Task: estimate the DFT-PBEsol result for LiHg$_3$ (0001) (space group P6$_3$/mmc) (4.8 Å thin film) (remark: doubtful).
Answer: density of states N(E) averaged over approximately E$_F$ ± 0.2 eV 0.447 states/eV per atom

Task: estimate the DFT-PBEsol result for InScO$_3$ (11$\bar{2}$0) (space group P3m1) (11.8 Å thin film).
Answer: CBM depth below vacuum 3.1 eV

Q: What does DFT-PBE give for a nitrogen-on-carbon substitution (site 1 of 2) in HfMoC (space group P31m) (on 1 of 9 sublattice sites) (remark: doubtful: it includes the strain energy of another functional's geometry)?
A: The energy of substitution is -1.3 eV.

Task: estimate the HSE06@PBE result for LiNbWO$_6$ (space group R3).
Answer: theoretical widest band gap in the vicinity of the Fermi level 4.561 eV and theoretical HOMO-LUMO gap 4.561 eV

Task: estimate the PET-OMAD-S (machine-learned potential) result for a neutral nitrogen interstitial defect in MnP-type palladium monogermanide (Ge-rich case, periodic cell with 32 atoms).
Answer: defect formation energy 2.3 eV

Q: What does DFT-PBE give for Ba$_2$LaNbO$_6$ (010) (space group C2/m) (9.1 Å thin film) (remark: doubtful: it includes the strain energy of another functional's geometry)?
A: The surface energy is 1.1 J/m^2.

Task: estimate the WC result for a sheet of Sb2SeTe2 (remark: doubtful).
Answer: E$_{vac}$ − E$_{VBM}$ 5.6 eV

Q: What does PET-OMAD-S+D3(BJ) (machine-learned potential) give for MoSeTe (space group Pm)?
A: The cell volume per atom is 21 Å^3/atom.